compound & symmetry & case & theory & remark & theoretical band-gap energy [eV] & observed \\
\hline
NbMo₃Se₆Te₂ & Cm & - & vdW-DF-C09 & - & 0.00 & - \\
VCd₃ & Pm3̄m & - & SCAN & not the ground state & 0.00 & - \\
NiAu₃In & I4mm & (100) in-plane biaxial strain of +2% & PBEsol & - & 0.00 & - \\
SrIr2In9 & P6/mmm & - & TM & - & 0.00 & - \\
Hf₅Sb₄ & I4/m & cell parameters taken from Hf₅Bi₄ & HSE06 & - & 0.00 & - \\
In₂BP₂As & Cm & - & HSE06 & - & 0.71 & - \\
C₁₆H₄F₆P₂S₂ & P1̄ & - & HSE06+D3(BJ) & - & 2.14 & - \\
Pb6SSeTe4 & Cm & -3% biaxial strain in the (100) plane, other dimensions held & HSE06 & - & 0.71 & - \\
Ge₂TiSnO₆ & Fm3̄m & - & PBEsol & - & 1.83 & - \\
TaW₂Mo₅ & P4/mmm & - & HSE06 & - & 0.00 & - \\
Ti₂ZrSe₅Te & P3m1 & (0001) in-plane biaxial strain of +3% & HSE06 & - & 0.00 & - \\
CrWFe10 & Cm & - & HSE06 & - & 0.00 & - \\
CaAu₅Ga₂ & Immm & cell parameters taken from CaAu₅Si₂ & rev-vdW-DF2 & - & 0.00 & - \\
Mg₄ZnCdO₆ & C2 & uniaxial strain ∥ [010]: -1% & HSE06 & - & 3.66 & - \\
In₄GaSb₅ & I4̄ & - & HISS & - & 0.79 & Ga0.2In0.8Sb (alloy, F-43m): band gap = 0.23 eV (polycrystal, 300 K, electrical and optical) \\
SnGeSe2 & Pmmm & - & optB88-vdW & - & 0.00 & - \\
BaSrCu2O8 & P1 & - & GW (G0W0 from r2SCAN) & - & 1.94 & - \\
RuAl5 & P-3m1 & - & HSE06 & - & 0.00 & - \\
BaCu₂O₂ & I4₁/amd & uniaxial strain ∥ [001]: +2% & B3PW91 & - & 3.26 & - \\
KAlSeS & C2 & - & PBE0 & - & 4.72 & - \\
CdHfO₃ & R3 & R3 configuration, 88% heteroatomic pairs & TASK & - & 3.98 & - \\
Rb2K2Zn2SiGe & Cm & Cm order with 67% unlike pairs & HSE06 & - & 0.82 & - \\
C₃H₉Br₂IS & C2/c & under 2 GPa & HSE06 & - & 3.49 & - \\
Pt7Pd & Fm-3m & at 6 GPa & r²SCAN & - & 0.00 & - \\